Relaxed structures from a DFT study of the gas-phase reaction MoCp2 + cyclo[NHSiH2NHSiH2] → MoH(cyclo[NSiH2NHSiH2])Cp2; second reactant: a molecular model of a silazane ring of two Si, surface modeled: silicon nitride

They can include metastable forms and fragments. Learned potentials proposed many of the starting structures.

A free molecule (10 C, 16 H, 1 Mo, 2 N and 2 Si atoms, singlet), relaxed in ωB97X-D3(BJ):
31
pbc="F F F"
Mo -0.478 0.391 -0.312
C -2.113 -0.369 -1.625
H -3.166 -0.189 -1.428
C -1.259 0.459 -2.417
H -1.528 1.385 -2.921
C 0.006 -0.208 -2.502
H 0.884 0.147 -3.036
C -0.086 -1.419 -1.78
H 0.739 -2.107 -1.609
C -1.374 -1.531 -1.204
H -1.746 -2.37 -0.619
C -0.212 2.32 0.954
H 0.639 2.988 0.847
C -0.315 1.259 1.882
H 0.479 0.937 2.551
C -1.556 0.599 1.711
H -1.926 -0.235 2.303
C -2.257 1.308 0.673
H -3.279 1.112 0.358
C -1.425 2.366 0.192
H -1.68 3.111 -0.558
H 0.788 1.299 -0.898
N 1.157 -0.59 0.511
Si 1.388 -1.955 1.509
H 0.804 -1.871 2.886
H 0.903 -3.262 0.959
N 3.105 -1.698 1.411
H 3.912 -2.154 1.792
Si 2.837 -0.308 0.393
H 3.429 -0.406 -0.978
H 3.331 0.989 0.953

The reactants' complex (10 C, 16 H, 1 Mo, 2 N and 2 Si atoms, triplet), relaxed in ωB97X-D3(BJ):
31
pbc="F F F"
Mo 0.884 -0.218 1.091
C 2.126 1.303 -0.146
H 2.505 1.092 -1.145
C 0.893 1.94 0.152
H 0.165 2.285 -0.582
C 0.758 2.024 1.566
H -0.072 2.485 2.102
C 1.927 1.439 2.159
H 2.159 1.407 3.223
C 2.777 0.989 1.089
H 3.765 0.543 1.196
C -0.69 -1.915 0.659
H -1.529 -1.801 -0.026
C -0.696 -1.585 2.043
H -1.553 -1.218 2.607
C 0.609 -1.861 2.572
H 0.91 -1.778 3.616
C 1.419 -2.359 1.491
H 2.448 -2.709 1.566
C 0.605 -2.384 0.314
H 0.917 -2.711 -0.678
N -2.116 0.431 -3.668
H -2.246 0.226 -4.64
Si -3.176 1.029 -2.44
H -4.473 0.309 -2.308
H -3.496 2.483 -2.502
N -1.949 0.592 -1.3
H -1.809 0.75 -0.32
Si -0.886 -0.015 -2.525
H -0.584 -1.471 -2.477
H 0.408 0.698 -2.687
